First-principles data

| formula | symmetry | system | method | median heat-carrier MFP [nm] | v_median of heat-carrying phonons [km/s] | median relaxation time of heat-carrying phonons [ps] |
|---|---|---|---|---|---|---|
| MnPdAsO₆ | No. 15 | for T = 600 K | r²SCAN+U | 17 | 3.7 | 4.1 |
| Al₄As₂O₉ | No. 55 | for T = 300 K | r2SCAN meta-GGA | 110 | 4.0 | 24 |
| β-Mg3As2 | P-3m1 | at 300 K | r2SCAN meta-GGA | 8.9 | 2.9 | 2.6 |
| CsNdS2 | R-3m | at 300 K | r²SCAN+rVV10 | 21 | 2.0 | 12 |